Calculated properties

formula  symmetry  system  functional  remark  result
gas-phase reaction Ru3(CO)12 → Ru3(CO)11 + CO  -  -  optB88-vdW//PBE0-D3(BJ)  the same calculation in ωB97M-V missed its lab check  enthalpy change for the reaction at 298 K 143.1 kJ/mol
bare Mo(110) surface  -  inhibitor layer of butylphosphonic acid (bound by BuPO3H2 → PC4H10O3* + ½ H2), 1.54 nm² supercell, coverage of 0.7 molecules/nm²  r2SCAN+rVV10  -  θ_vdW 0.24; widest opening diameter 8.8 Å; average height of each molecule's highest atom above the surface 5.7 Å
Ca-doped polar orthorhombic HfO2 (Pca2₁) with Ca on 3.12% of cation sites and charge-compensating vacancies on 1.56% of O sites  -  uniform switching through the tetragonal structure, (111) film, ε_biax = 0%, one quasirandom Hf31CaO63 cell  DFT-r2SCAN  the same calculation in r2SCAN+rVV10 missed its lab check; real films switch at far lower fields  intrinsic coercive field from max. dE/dP along the path, forward switching 18.5 MV/cm; intrinsic coercive field from the maximum slope of the switching path, backward 16.0 MV/cm
isolated slab with 6 metal-atom layers built from bulk ferroelectric Pca21 Hf0.5Zr0.5O2 in the (100) orientation  -  polar axis c, Hf and Zr in alternate planes, 1×2 cell, bare, doped with 2 Y for Hf and 1 O vacancy per 51 Å² cell, dopants in the outermost cation layer at the face with the lower vacuum level before doping  PBEsol on r2SCAN+rVV10 geometries  the same calculation in r2SCAN+rVV10 missed its lab check; the doped film is only metastable; the doped film is only metastable with the dopants in the middle  ΔE_seg of Y from the middle of the slab (favorable if < 0) -0.434 eV per Y
gas-phase dissociation GeMe2(NH2)⁻ → GeMe2⁻ + NH2  -  -  ωB97M-V//ωB97X-D3(BJ)  not checked against measurements  E_diss at 0 K 3.25 eV
Ca-Ta codoped zincblende AlN with 16.7% and 8.33% of the cations replaced, respectively  -  fully relaxed Al36Ca8Ta4N48 supercell, one special quasi-random structure  r2SCAN+rVV10  -  effective number of nearest neighbors of N 3.5; mean N bond length 1.917 Å
Ir2ZnB2  I4/mmm  r2SCAN structure  PBEsol + Boltzmann transport with a constant relaxation time  the same calculation in r2SCAN missed its lab check on Hall coefficients for a constant mean free path; so anisotropic that a polycrystal's value can lie far from the mean  ordinary Hall effect (OHE) coefficient in a weak a-axis magnetic field at 295 K (negative for electrons) 28.8 ×10⁻¹⁰ m³/C; ordinary Hall resistivity per unit field ρH/B at 295 K for weak B along c (negative for electron-like conduction) -0.240 ×10⁻¹⁰ m³/C; orientation-averaged normal Hall coefficient at 295 K (low field, negative for n-type conduction) 19.1 ×10⁻¹⁰ m³/C
Si0.5Ge0.5(100)(2×1) surface with one hydrogen atom bonded to each end of every dimer  -  O atom (bonded to 2 Si of the surface) of reacted O3 (split into O (on Si) and O2 (on Ge and Si)), at a coverage of 0.82/nm²  PBEsol ΔSCF on r2SCAN+rVV10 geometries  one random arrangement of the alloy; other products may be lower  O 1s XPS peak position on a binding-energy scale zeroed at the adsorbate-free surface's vacuum level and calibrated with one measured line 536.02 eV
cubic O3Y2  Ia-3  yttrium-site vacancy, charge -2, spin 1/2, on the Y site with 6 O at a mean 2.28 Å, about C1 symmetry, nucleus: O with 3 Y at 2.15 to 2.20 Å, 3.2 Å from the atom with the most spin  DFT-HSE06  this charge is never the stable one  a_iso(¹⁷O) -3.12 MHz; anisotropic ¹⁷O hyperfine coupling constant b (A∥ = a + 2b) -3.86 MHz; ¹⁷O CQ -1.42 MHz; η 0.05; N↑ − N↓ in the atom's Voronoi cell 0.022 electrons; integrated s spin density inside the atomic PAW sphere 0.001 electrons
gaseous Ta(OH)3  -  name: trihydroxotantalum  r2SCAN-D4//ωB97X-D3(BJ)  not checked against measurements; the ion is at best metastable  adiabatic electron affinity Eea 0.07 eV; anion vertical electron detachment energy (VEDE) 0.66 eV
Si(100)-(2×1), with one H on each dimer atom  -  etch step H2O2(g) → H2O (near the surface, with no covalent bond to it) + O (on its neighbour Si and a further Si), with the surface's Si-Si parted (the first reaction of H2O2 near the Si-Si back bond of (*Ge)(*Si)(*SiH)SiH; Ge in place of one of the site's Si neighbours), 1.18 nm² cell  rev-vdW-DF2//r2SCAN+rVV10  not checked against measurements  initial-state adsorption energy E_ads (negative values indicate binding) -0.26 eV; E(product) − E(separated reactants) -4.64 eV
tetragonal Au3Cd5  I4/mcm  r2SCAN-optimized geometry  LAK  -  ρλ along the a axis at constant λ 23.5 ×10⁻¹⁶ Ω m²; product of bulk resistivity and electron mean free path for current along c, with constant mean free path 21.1 ×10⁻¹⁶ Ω m²; product of bulk resistivity and electron mean free path ρ0λ (constant λ, conductivity averaged over directions) 22.7 ×10⁻¹⁶ Ω m²
fluorinated α-Al2O3(0001), with 15.3 bridging F per nm², after adsorbing 2.9 HF per nm²  -  1.37 nm² cell  r2SCAN+rVV10  a rebuilt layer, which a real surface needn't reach; from a provisional projection  average ICOHP per intact O–Al backbond prior to modification, for raised surface O coordinated to 2 added H -4.21 eV; mean ICOHP per surviving O–Al back bond on the modified surface (lifted surface O bonded to 2 of the added H atoms) -4.78 eV
gaseous Si(tBu)F2  -  name: (tert-butyl)difluorosilicon  CCSD(T)//ωB97X-D3(BJ)  not checked against measurements  ionisation energy (vertical) 8.37 eV; AIE 7.31 eV; vertical first electron affinity 1.07 eV; anion vertical electron detachment energy (VEDE) 2.31 eV
polar o-phase of HfO2 (Pca2₁)  -  cell relaxed to zero stress  r2SCAN+rVV10  -  cell volume normalized per cation site 33.10 Å³; ⟨δ_polar⟩ of the anions from fluorite sites 0.287 Å
HCl adsorbed on Co/Si-terminated CoSi2(110)  -  -  r2SCAN+rVV10//rev-vdW-DF2  the same calculation in rev-vdW-DF2 missed its lab check on binding energies  harmonic free energy of adsorption at 10 Pa and 200 °C 0.64 eV; harmonic free energy of adsorption at 10 Pa and 300 °C 0.83 eV; harmonic free energy of adsorption at 10 Pa and 400 °C 1.03 eV